Computed values

## AgUF6 in Ia-3
r2SCAN+U results
calculated minimum direct energy gap: 2.60 eV

## CoSe in F-43m
HSE06 results
calculated minimum direct energy gap: 2.80 eV